First-principles data

rhombohedral WV (#166), 4 + 4 superlattice; r²SCAN; resistivity ρ at 300 K 10.0 micro-ohm cm
tetragonal CuSrO2; GGA-PBEsol; resistivity ρ at 300 K 9.9 micro-ohm cm
LaAgInGa2 (Imm2); GGA-PBEsol; resistivity ρ at 300 K 25.5 micro-ohm cm
cubic Al6CuAg (#225); GGA-PBEsol; resistivity ρ at 300 K 6.5 micro-ohm cm
orthorhombic ZrY3 (#25); GGA-PBEsol; resistivity ρ at 300 K 85.1 micro-ohm cm
CdCo3Al2 (P4/mmm); GGA-PBEsol; resistivity ρ at 300 K 8.6 micro-ohm cm
orthorhombic SnInPd (#65); GGA-PBEsol; resistivity ρ at 300 K 19.2 micro-ohm cm
rhombohedral AlCuMo3Nb3 (#146); r²SCAN (remark: doubtful); resistivity ρ at 300 K 177.6 micro-ohm cm
orthorhombic CuPt (#63); r²SCAN; resistivity ρ at 300 K 9.9 micro-ohm cm
hexagonal Sn2Ba (#194); r²SCAN (remark: doubtful); resistivity ρ at 300 K 88.6 micro-ohm cm
rhombohedral AuPd2Ba (#166); r²SCAN; resistivity ρ at 300 K 9.2 micro-ohm cm
trigonal ordered Ba0.5Sr0.5PdZn (#164); GGA-PBEsol; resistivity ρ at 300 K 16.1 micro-ohm cm
rhombohedral Al2Na5 (#166); GGA-PBEsol; resistivity ρ at 300 K 41.0 micro-ohm cm
B2 CdY; GGA-PBEsol; resistivity ρ at 300 K 40.8 micro-ohm cm
tetragonal InHfMg2 (#123); r²SCAN; resistivity ρ at 300 K 14.2 micro-ohm cm
orthorhombic WVP2 (#44); r²SCAN; resistivity ρ at 300 K 22.0 micro-ohm cm
tetragonal InSc2ZnN (#123); GGA-PBEsol; resistivity ρ at 300 K 35.9 micro-ohm cm
fcc iridium (#225), -1.6% biaxial strain in the (111) plane; r²SCAN; resistivity ρ at 300 K 4.3 micro-ohm cm [expt.: unstrained Ir (Fm-3m): resistivity 5.3 μΩ cm (298 K, near room temperature)]
monoclinic CoRhRu2 (#10); r²SCAN; resistivity ρ at 300 K 9.2 micro-ohm cm
HfTi2 (P-6m2); r²SCAN; resistivity ρ at 300 K 62.4 micro-ohm cm
cubic ordered Ta0.5Nb0.5Co3 (#225), +2% biaxial strain in the (110) plane; r²SCAN; resistivity ρ at 300 K 11.4 micro-ohm cm
tetragonal AlWTa2 (#123); GGA-PBEsol; resistivity ρ at 300 K 24.3 micro-ohm cm
tetragonal ordered ZrCuGe0.5Si0.5P (#115); GGA-PBEsol; resistivity ρ at 300 K 15.9 micro-ohm cm
cubic PtMoHf2 (#225); r²SCAN; resistivity ρ at 300 K 13.0 micro-ohm cm